Calculated properties

LuCo2Ge2 in I4/mmm, No. 139 | DFT (PBE) | mass density 9.42 g/cm³ | cohesive energy (E_coh) 4.89 eV per atom | density of states at the Fermi energy 0.58 per eV per atom
Li2B2O5 in Cmcm, No. 63 | DFT (PBE) | mass density 2.09 g/cm³ | energy relative to competing phases 139 meV atom⁻¹ | cohesive energy (E_coh) 5.46 eV per atom
Zr2TiW3 in Cmcm, No. 63 | DFT (PBE) | mass density 11.60 g/cm³ | energy relative to competing phases 20 meV atom⁻¹ | cohesive energy (E_coh) 7.23 eV per atom | density of states at the Fermi energy 0.97 per eV per atom
Cu2CdSe6 in P1, No. 1, without spin polarization | r2SCAN meta-GGA | mass density 6.23 g/cm³ | cohesive energy (E_coh) 2.89 eV per atom | density of states at the Fermi energy 0.41 per eV per atom
Ra2YPaO6 in C2/m, No. 12 | r2SCAN meta-GGA | mass density 8.32 g/cm³ | energy relative to competing phases -101 meV atom⁻¹ | cohesive energy (E_coh) 6.63 eV per atom
MgHfS2 in P63/mmc, No. 194 | r2SCAN meta-GGA | mass density 6.46 g/cm³ | energy relative to competing phases 150 meV atom⁻¹ | cohesive energy (E_coh) 5.03 eV per atom
K2MnCl6 in Fm-3m, No. 225 | DFT (PBE) | mass density 2.36 g/cm³ | energy relative to competing phases -84 meV atom⁻¹ | cohesive energy (E_coh) 3.04 eV per atom; vs experiment: density 2.56 g/cm³ (K2PtCl6 type, powder, X-ray density)
CsSrBrCl2 in Pnma, No. 62 | DFT (PBE) | mass density 3.33 g/cm³ | energy relative to competing phases 20 meV atom⁻¹ | cohesive energy (E_coh) 3.54 eV per atom
CsSi in I-4, No. 82 | r2SCAN+rVV10 | mass density 3.38 g/cm³ | cohesive energy (E_coh) 2.92 eV per atom
Mg5TeSe3S in P1, No. 1 | r2SCAN+rVV10 | mass density 3.24 g/cm³ | energy relative to competing phases 39 meV atom⁻¹ | cohesive energy (E_coh) 3.67 eV per atom
Hf3Ni2Si3 in Cmcm, No. 63 | DFT (PBE) | mass density 9.97 g/cm³ | cohesive energy (E_coh) 6.18 eV per atom | density of states at the Fermi energy 0.43 per eV per atom; vs experiment: density 9.97 g/cm³ (orthorhombic, X-ray density, X-ray diffraction)
LiLa2FeO6 in R-3, No. 148 | r2SCAN+U | mass density 6.43 g/cm³ | energy relative to competing phases -30 meV atom⁻¹